Computed values

When a neutral gold monovacancy (V_Au) in Au4Sc in #12 (supercell of 30 atoms) is calculated with DFT-HSE06 (remark: doubtful: the average over energy may be far from the value at the Fermi level itself, and can even change the other way), the electronic density of states near the Fermi level (within about 0.4 eV) is 0.268 states/eV per atom.
When Ga5Al3Ca2 in #21 is calculated with optB88-vdW, the electronic density of states near the Fermi level (within about 0.4 eV) is 0.299 states/eV per atom.
We ran DFT-r2SCAN on a neutral arsenic antisite on the iridium site (As_Ir) (site 2 of 3) in CuIr4La2As3 in #115 (supercell of 40 atoms) and found that its electronic density of states near the Fermi level (within about 0.4 eV) is 0.401 states/eV per atom.
We ran DFT-PBEsol on germanium at the gallium position (Ge_Ga) in GaCuPd2Sc4 in #166 (substitution level 1/4) and found that its electronic density of states near the Fermi level (within about 0.4 eV) is 0.727 states/eV per atom.
When selenium at the nitrogen position (Se_N) (site 2 of 5) in TiZrHf3N5 in #160 (substitution level 1/20) is calculated with vdW-DF3-opt1, the electronic density of states near the Fermi level (within about 0.4 eV) is 0.341 states/eV per atom.
When sulfur at the nitrogen position (S_N) (site 2 of 4) in Zr5Hf3N8 in #2 (substitution level 1/16) is calculated with HISS, the electronic density of states near the Fermi level (within about 0.4 eV) is 0.240 states/eV per atom.
We ran DFT-HSE06 on a neutral gold monovacancy (V_Au) (next to 11 Au and 1 Ti) in Au8Ti in #139 (supercell of 27 atoms) and found that its electronic density of states near the Fermi level (within about 0.4 eV) is 0.491 states/eV per atom.
When a neutral iridium antisite on the zinc site (Ir_Zn) in GaZnIr2 in #225 (supercell of 32 atoms) is calculated with DFT-PBEsol, the electronic density of states near the Fermi level (within about 0.4 eV) is 0.364 states/eV per atom.
We ran DFT (LDA) on CuGeAsSe in #160 and found that its electronic density of states near the Fermi level (within about 0.4 eV) is 0.197 states/eV per atom.
When CdReMn2Ge2 in #66 is calculated with DFT-r2SCAN, the electronic density of states near the Fermi level (within about 0.4 eV) is 0.451 states/eV per atom, the electron spin polarization in an energy window around EF is -42.58 %, the polycrystalline shear modulus in the Voigt-Reuss-Hill approximation is 56.13 GPa, the modulus of elasticity (Hill average) is 144.2 GPa, the largest atomic spin magnetic moment is 3.590 μB and the E_mix (ref. Mn3CdGe2 and Re3CdGe2, both P6/mmm) is -37.10 meV per atom.
We ran DFT-HSE06 on Zn3Pt2Pd2Mn in #47 and found that its electronic density of states near the Fermi level (within about 0.4 eV) is 0.179 states/eV per atom, its electron spin polarization in an energy window around EF is -5.71 %, its polycrystalline shear modulus in the Voigt-Reuss-Hill approximation is 65.61 GPa, its modulus of elasticity (Hill average) is 173.0 GPa, its largest atomic spin magnetic moment is 4.438 μB and its E_mix (ref. MnPd4Zn3 and MnPt4Zn3, both Pmmm) is -1.515 meV per atom.
We ran DFT-HSE06 on a neutral platinum antisite on the indium site (Pt_In) in BiIn2Pt9 in #123 (supercell of 24 atoms) and found that its electronic density of states near the Fermi level (within about 0.4 eV) is 0.591 states/eV per atom.